Calculated properties

formula; space group; case; method; remark; defect formation enthalpy ΔHf [eV]
Al2B2CaO7; R-3c, No. 167; neutral vacant B site (VB), under boron-rich conditions; r²SCAN; -; 10.71
Al4As3Sb; P-43m, No. 215; neutral vacant Al site (VAl), under aluminum-rich conditions; r2SCAN+rVV10; -; 3.83
BaCuErS3; Cmcm, No. 63; neutral vacant Er site (VEr), under erbium-rich conditions; r²SCAN; -; 8.25
Fe13Ge3; Pm-3m; neutral Ge vacancy, Ge-rich; r²SCAN; ends as Fe on Ge's site beside a vacancy of Fe; 1.18
N8Si5Sr2; Pmn21, No. 31; neutral vacant Sr site (VSr), Wyckoff 2a, (x, y, z) = (0, 0.13, 0.37), Sr-rich chemical potentials; r²SCAN; -; 5.96
sillenite-type Bi12O20Ti; -; neutral vacant Ti site (VTi), under titanium-rich conditions; r²SCAN; -; 11.68
HfO8Sr6; Fm-3m, No. 225; neutral vacant O site (VO), in the oxygen-rich limit, 24e position at fractional coordinates 0.21, 0, 0; r²SCAN; -; 6.80
wurtzite CoO; -; neutral vacant O site (VO), under oxygen-rich conditions; r2SCAN+U; -; 4.48
Gd2S3-type Sc2O3; Pnma; neutral O vacancy, site 4c at 0.36 0.25 0.56, O-rich; r²SCAN; -; 5.94
Al4CdP4Se; R3m, No. 160; neutral vacant Se site (VSe), under selenium-rich conditions; r²SCAN; -; 2.21
Y2P4O13; C2221; neutral O vacancy, site 4b at 0 0.41 0.25, O-rich; r²SCAN; -; 3.52
Ag2GaAlTe4; I-4; neutral Al vacancy, Al-rich; r2SCAN+rVV10; -; 3.05